DFT results

Q: What does r²SCAN+rVV10 give for C9H20LiN3O2S in P-1?
A: The nearest-neighbour bond length d(C–H) is 1.08 angstrom, the nearest-neighbour bond length d(C–N) is 1.17 angstrom, the nearest-neighbour bond length d(O–S) is 1.45 angstrom and the nearest-neighbour bond length d(Li–O) is 1.89 angstrom.

Q: What does DFT (r2SCAN) give for SrLaGaGe in Amm2?
A: The nearest-neighbour bond length d(Ga–Ge) is 2.65 angstrom, the nearest-neighbour bond length d(La–Ge) is 3.23 angstrom and the nearest-neighbour bond length d(Sr–Ga) is 3.26 angstrom.

Task: estimate the r²SCAN+rVV10 result for Rb2SnCl6 in Fm-3m.
Answer: nearest-neighbour bond length d(Sn–Cl) 2.44 angstrom and nearest-neighbour bond length d(Rb–Cl) 3.54 angstrom

Q: What does r²SCAN+U+rVV10 give for Cl6 Mg1 Tl1 V1 in C2/c?
A: The nearest-neighbour bond length d(V–Cl) is 2.38 angstrom, the nearest-neighbour bond length d(Mg–Cl) is 2.48 angstrom and the nearest-neighbour bond length d(Tl–Cl) is 3.14 angstrom.

Task: estimate the DFT (r2SCAN) result for Ag5 Zn1 in P-62m.
Answer: nearest-neighbour Ag–Ag distance 2.82 angstrom and nearest-neighbour bond length d(Ag–Zn) 2.85 angstrom

Q: What does DFT (r2SCAN) give for F6 Li1 Pd1 Tl2 in I4/mmm?
A: The nearest-neighbour bond length d(Pd–F) is 1.97 angstrom, the nearest-neighbour bond length d(Li–F) is 2.00 angstrom and the nearest-neighbour bond length d(Tl–F) is 2.93 angstrom.

Q: What does DFT (r2SCAN) give for ordered Hf0.5Ti0.5Au in P4mm?
A: The nearest-neighbour bond length d(Ti–Au) is 2.75 angstrom and the nearest-neighbour bond length d(Hf–Au) is 2.83 angstrom.

Q: What does DFT (r2SCAN) give for B2 Dy1 Ni2 in C2/c?
A: The nearest-neighbour B–B distance is 1.76 angstrom, the nearest-neighbour bond length d(Ni–B) is 2.01 angstrom and the nearest-neighbour bond length d(Dy–B) is 2.69 angstrom.

Q: What does DFT (r2SCAN) give for Ba3Pd4Ga4 in I-43m?
A: The nearest-neighbour bond length d(Pd–Ga) is 2.52 angstrom and the nearest-neighbour bond length d(Ba–Ga) is 3.30 angstrom.

Q: What does r²SCAN+rVV10 give for Br8 Ir1 Zn2 in C2/m?
A: The nearest-neighbour bond length d(Ir–Br) is 2.46 angstrom and the nearest-neighbour bond length d(Zn–Br) is 2.50 angstrom.

Q: What does r²SCAN+U give for O8 Ra2 V3 Y1 in Cmmm?
A: The nearest-neighbour bond length d(V–O) is 1.85 angstrom, the nearest-neighbour bond length d(Y–O) is 2.43 angstrom and the nearest-neighbour bond length d(Ra–O) is 2.81 angstrom.

Q: What does DFT (r2SCAN) give for P1 Ru2 Sn1 in Pmmn?
A: The nearest-neighbour bond length d(Ru–P) is 2.31 angstrom and the nearest-neighbour bond length d(Ru–Sn) is 2.78 angstrom.

Q: What does DFT (r2SCAN) give for Ga1 Pd1 Pt1 in Pnma?
A: The nearest-neighbour bond length d(Pd–Ga) is 2.56 angstrom and the nearest-neighbour bond length d(Pt–Ga) is 2.56 angstrom.

Task: estimate the DFT (r2SCAN) result for Ba3Ge2 in P4/mbm.
Answer: nearest-neighbour Ge–Ge distance 2.52 angstrom and nearest-neighbour bond length d(Ba–Ge) 3.45 angstrom

Q: What does r²SCAN+rVV10 give for Ba1 Bi2 Sn2 in I4/mmm?
A: The nearest-neighbour Sn–Sn distance is 2.91 angstrom, the nearest-neighbour bond length d(Sn–Bi) is 3.13 angstrom and the nearest-neighbour bond length d(Ba–Sn) is 3.53 angstrom.

Q: What does DFT (r2SCAN) give for Cu7 Sc2 in R-3m?
A: The nearest-neighbour Cu–Cu distance is 2.43 angstrom and the nearest-neighbour bond length d(Sc–Cu) is 2.80 angstrom.

Task: estimate the DFT (r2SCAN) result for Au2 Pt4 Si7 in C2/m.
Answer: nearest-neighbour bond length d(Pt–Si) 2.41 angstrom and nearest-neighbour bond length d(Au–Si) 2.47 angstrom

Task: estimate the DFT (r2SCAN) result for U2NpZrN4 in P2/m.
Answer: nearest-neighbour bond length d(Zr–N) 2.31 angstrom, nearest-neighbour bond length d(U–N) 2.38 angstrom and nearest-neighbour bond length d(Np–N) 2.45 angstrom

Task: estimate the DFT (r2SCAN) result for FeRu3 in Pmmn.
Answer: nearest-neighbour bond length d(Fe–Ru) 2.59 angstrom and nearest-neighbour Ru–Ru distance 2.62 angstrom

Task: estimate the r²SCAN+rVV10 result for C4H9ClO2S in P21/c.
Answer: nearest-neighbour bond length d(H–O) 1.02 angstrom, nearest-neighbour bond length d(C–H) 1.09 angstrom, nearest-neighbour bond length d(C–O) 1.22 angstrom, nearest-neighbour bond length d(C–S) 1.79 angstrom and nearest-neighbour bond length d(H–Cl) 1.90 angstrom

Q: What does r²SCAN+rVV10 give for C2H6Te2 in C2/c?
A: The nearest-neighbour bond length d(C–H) is 1.09 angstrom and the nearest-neighbour bond length d(C–Te) is 2.16 angstrom.

Task: estimate the DFT (r2SCAN) result for TiAuZn2 in F-43m.
Answer: nearest-neighbour bond length d(Au–Zn) 2.71 angstrom, nearest-neighbour bond length d(Ti–Au) 2.71 angstrom and nearest-neighbour bond length d(Ti–Zn) 2.71 angstrom

Q: What does DFT (r2SCAN) give for Nb1 Ti3 Zn2 in Cmmm?
A: The nearest-neighbour bond length d(Ti–Nb) is 2.70 angstrom and the nearest-neighbour bond length d(Ti–Zn) is 2.75 angstrom.

Task: estimate the r²SCAN+rVV10 result for Bi1 La6 S4 in Cmcm.
Answer: nearest-neighbour bond length d(La–S) 2.86 angstrom and nearest-neighbour bond length d(La–Bi) 3.27 angstrom

Task: estimate the r²SCAN+rVV10 result for LiAgBr2 in P-4m2.
Answer: nearest-neighbour bond length d(Li–Br) 2.51 angstrom and nearest-neighbour bond length d(Ag–Br) 2.68 angstrom

Task: estimate the DFT (r2SCAN) result for Y6Ir2Ge in Immm.
Answer: nearest-neighbour Ir–Ir distance 2.59 angstrom, nearest-neighbour bond length d(Y–Ir) 2.73 angstrom and nearest-neighbour bond length d(Y–Ge) 3.09 angstrom

Task: estimate the r²SCAN+U result for Cu1 F6 Te1 in P-1.
Answer: nearest-neighbour bond length d(Cu–F) 1.90 angstrom and nearest-neighbour bond length d(Te–F) 2.06 angstrom

Task: estimate the DFT (r2SCAN) result for Ag1 Au1 Ba3 in Pnma.
Answer: nearest-neighbour bond length d(Ba–Au) 3.29 angstrom and nearest-neighbour bond length d(Ba–Ag) 3.51 angstrom

Task: estimate the r²SCAN+U result for Ce1 Cl6 Na1 Sc1 in C2/c.
Answer: nearest-neighbour bond length d(Sc–Cl) 2.54 angstrom, nearest-neighbour bond length d(Ce–Cl) 2.78 angstrom and nearest-neighbour bond length d(Na–Cl) 2.83 angstrom

Task: estimate the r²SCAN+rVV10 result for Ag1 K2 Se4 V1 in Fddd.
Answer: nearest-neighbour bond length d(V–Se) 2.30 angstrom, nearest-neighbour bond length d(Ag–Se) 2.60 angstrom and nearest-neighbour bond length d(K–Se) 3.34 angstrom

Q: What does DFT (r2SCAN) give for Cl5 Dy3 O6 Si2 in C2/m?
A: The nearest-neighbour bond length d(Si–O) is 1.61 angstrom, the nearest-neighbour bond length d(Dy–O) is 2.21 angstrom and the nearest-neighbour bond length d(Dy–Cl) is 2.64 angstrom.

Q: What does r²SCAN+rVV10 give for C9H8ClCoN3O3 in Cc?
A: The nearest-neighbour bond length d(O–H) is 0.98 angstrom, the nearest-neighbour bond length d(N–H) is 1.02 angstrom, the nearest-neighbour bond length d(C–H) is 1.08 angstrom, the nearest-neighbour bond length d(C–O) is 1.25 angstrom, the nearest-neighbour N–N distance is 1.33 angstrom and the nearest-neighbour bond length d(C–N) is 1.34 angstrom.